Task: estimate the DFT (LDA) result for IrRhW₂ in #123.
Answer: DOS within ~0.2 eV of E_F 0.474 states/eV per atom and average band velocity magnitude at E_F 6.916 10⁵ m/s

Task: estimate the DFT (r2SCAN) result for CoIr5 in P4/mmm.
Answer: DOS within ~0.2 eV of E_F 0.985 states/eV per atom, spin polarization near the Fermi level -7.12 % and highest spin moment of any atom 1.885 μB

Q: What does rVV10 give for titanium disulphide (TiS₂) in #166?
A: The DOS within ~0.2 eV of E_F is 0.135 states/eV per atom.

Q: What does MS-PBEl give for CaLa2Au in R-3m?
A: The DOS within ~0.2 eV of E_F is 1.333 states/eV per atom and the average band velocity magnitude at E_F is 2.107 10⁵ m/s.